When trigonal LaMg$_2$MnGaP$_4$ (P3) is calculated with r²SCAN+rVV10, the formation enthalpy is -0.81 eV atom⁻¹.
We ran r²SCAN+rVV10 on rhombohedral Ba$_2$MoN$_2$ (R$\bar{3}$) and found that its volume per atom is 29.6 Å³/atom.
When grattarolaite (Fe$_3$O$_3$(PO$_4$)) is calculated with r²SCAN+U, the modulus of rigidity (G) is 54 GPa and the tensile modulus is 145 GPa.
When orthorhombic CuBi$_3$ (Pmna) is calculated with r²SCAN+rVV10, the net magnetization is 0.00 Bohr magnetons per atom.
We ran r2SCAN on monoclinic Mn$_2$MoN$_3$ (Cm) (remark: not an altermagnet) and found that its current spin polarization along the optimal direction is 0.00 %, its maximum altermagnetic spin splitting is 0.00 eV and its average AM spin splitting is 0.000 eV.
When monoclinic KSr$_2$RuNb$_2$O$_9$ (P2/m) is calculated with PBEsol, the modulus of rigidity (G) is 99 GPa and the tensile modulus is 253 GPa.
We ran r2SCAN on orthorhombic Ag$_2$HfO$_3$ (P2$_1$2$_1$2$_1$) and found that its net magnetization is 0.00 Bohr magnetons per atom.
When Ba2La2NiAs4 (P2/m) is calculated with r2SCAN, the mass density is 5.69 g/cm3, the E$_{compound}$ − E$_{competing}$ phases is 85 meV/atom, the cohesive energy of the solid is 4.44 eV atom⁻¹ and the total DOS at the Fermi energy is 0.14 per eV per atom.
We ran r²SCANh on BiNbReO6 (R3) and found that its formation enthalpy is -1.91 eV atom⁻¹.
When orthorhombic YBC (Cmcm) is calculated with r²SCAN+rVV10, the formation enthalpy is -0.57 eV atom⁻¹.
When monoclinic ZnScInSe$_4$ (C2/c) is calculated with r²SCAN+rVV10, the mass density is 5.01 g/cm3, the E$_{compound}$ − E$_{competing}$ phases is 12 meV/atom and the cohesive energy of the solid is 3.94 eV atom⁻¹.
We ran r2SCAN on tetragonal MgMnRhSn (I$\bar{4}$m2) and found that its maximum on-site magnetic moment is 3.99 μB, its magnetization is 0.72 T and its absolute DOS spin polarization at E$_F$ is 16 %.
When the (110) surface of Sc4Pt4BiSb3 (P-43m) is calculated with r2SCAN, the surface formation energy is 1.56 J m⁻².
When orthorhombic V$_2$AgAl (Pmma) is calculated with r2SCAN, the maximum on-site magnetic moment is 1.90 μB, the magnetization is 0.00 T and the absolute DOS spin polarization at E$_F$ is 0.00 %.
We ran r2SCAN on orthorhombic HfMoMn (Imma) and found that its volume per atom is 16.5 Å³/atom.
We ran r²SCAN+rVV10 on monoclinic Sn$_2$OS$_3$ (P2$_1$/m) and found that its volume per atom is 21.4 Å³/atom.